First-principles data

Compound; Symmetry; Case; Functional; Remark; Result
BiBaF6; C2/m; lattice parameters set to CaBiF6 values; r²SCAN+D3(BJ); -; "mean nearest-neighbor separation 2.149 angstrom; average distance from the Ba site to its 6 nearest neighbors 2.565 angstrom"
NiCu2Co3; C2/m; lattice parameters set to Co3Cu2Al values; DFT (PBEsol); -; "mean nearest-neighbor separation 2.467 angstrom; average distance from the Ni site to its 12 nearest neighbors 2.508 angstrom"
Ta2O5; Cmmm; +5.4% shear strain between [001] and [100]; HSE06 hybrid DFT; -; "mean nearest-neighbor separation 1.931 angstrom; shortest bond length from Ta to its first coordination sphere 1.897 angstrom; distance from tantalum to the furthest atom in its first coordination sphere 2.195 angstrom"
Na2SiN2; C2/m; lattice parameters set to Na2CN2 values; DFT (PBEsol); -; "mean nearest-neighbor separation 1.828 angstrom; average distance from the Si site to its 2 nearest neighbors 1.584 angstrom"
TiPt2TeSe5; Cm; lattice parameters set to Pt2PdTeSe5 values; DFT (PBEsol); -; "mean nearest-neighbor separation 2.515 angstrom; average distance from the Ti site to its 6 nearest neighbors 2.588 angstrom"
GaY; Cmcm; +2% axial strain along [100] at fixed cross-section; r2SCAN meta-GGA; -; "mean nearest-neighbor separation 2.844 angstrom; shortest bond length from Ga to its first coordination sphere 2.608 angstrom; distance from gallium to the furthest atom in its first coordination sphere 2.608 angstrom"
PtSe5SF2; P1; on the lattice of NiSe5SF2; r²SCAN+rVV10; -; "mean nearest-neighbor separation 2.164 angstrom; average distance from the Pt site to its 2 nearest neighbors 1.984 angstrom"
Mn3Co5; Pmm2; +4.5% biaxial strain in the (001) plane, other dimensions held; DFT (PBEsol); doubtful; "mean nearest-neighbor separation 2.456 angstrom; shortest bond length from Co to its first coordination sphere 2.452 angstrom; distance from cobalt to the furthest atom in its first coordination sphere 2.528 angstrom"